Simulation summary

When H as an interstitial at the interface of Pt(001) on GaAs(001) (1.56×10¹⁴ per cm²) is calculated with HSE06 hybrid DFT (remark: an idealized interface; the same calculation in r2SCAN failed its lab check on Si and Ge), the E(solute at interface) − E(solute in bulk GaAs) is -2.05 eV, the segregation energy from bulk Pt is -0.56 eV and the energy of transfer from bulk GaAs to bulk platinum is -1.49 eV.